[rev-vdW-DF2] ZrTaAg (P4/nmm): heat of formation = -0.1 eV per atom
[HSE06] KRb₂ScCl₆ (R3̄): cell volume per atom = 32 Å³/atom
[LDA] K₂Cs₂SSe (P4mm) (remark: doubtful): direction-averaged hole mass mh (harmonic mean) = 1.684 m_0
[HSE06] LaLuScAg₃ (I4/mmm): heat of formation = -0.3 eV per atom
[PBEsol] AuSn (I4/mmm): ρλ along the c-axis = 8.032 10⁻¹⁶ Ω m²
[HSE06] Ba₅In (P4/mmm), -2.4% (100) biaxial strain (remark: without LO-TO splitting): maximum zone-center phonon frequency (no LO-TO splitting) = 84 cm-1
[N12] Cu₂ScGaSe₄ (I4̄2m): direction-averaged hole mass mh (harmonic mean) = 0.852 m_0, modulus of rigidity (Hill average) = 15.96 GPa, VRH-averaged elastic modulus E = 44.19 GPa, elastic stiffness coefficient c11 = 79.11 GPa, elastic stiffness coefficient c12 = 65.11 GPa
[rev-vdW-DF2] In₃BN₄ (P4̄3m): cell volume per atom = 13 Å³/atom
[HSE06+D3(BJ)] Pt5Se6Te4 (P3m1), at 1 GPa: cell volume per atom = 20 Å³/atom
[HSE06] V₄Mn₂Ir₅Ru (I4/mmm) (remark: doubtful: it relaxed to a cell whose proportions differ from the given one's by over 8%): computed energy band gap = 0.0 eV
[PBEsol] Ir2CuMg (Cmm2) (remark: doubtful: it relaxed to a cell whose proportions differ from the given one's by over 8%): density of electronic states g(E) within roughly 0.4 eV on either side of the Fermi level = 0.735 states/eV per atom, highest zone-center phonon frequency of the computed cell = 340.4 cm-1
[BEEF-vdW] AgHg₂GaTe₄ (I4̄2m), -2.4% (001) biaxial strain: computed energy band gap = 0.0 eV
[optB86b-vdW] rock-salt CdSe, +2% (001) biaxial strain, out-of-plane dimension fixed: density of electronic states g(E) within roughly 0.2 eV on either side of the Fermi level = 0.343 states/eV per atom, Fermi velocity averaged over the Fermi surface = 3.830 10⁵ m/s, elastic strain energy = 7.534 meV atom⁻¹, half-trace of the in-plane stress tensor (compression negative) = 2.753 GPa
[r²SCAN] Na₂BrCl (Cmmm): computed lowest direct bandgap = 5.074 eV
[PBEsol] Cd2Ga2O5 (R3m): heat of formation = -1.4 eV per atom
[EAM (force field)] Ti₅Pt₃ (P4̄m2): bulk modulus = 153 GPa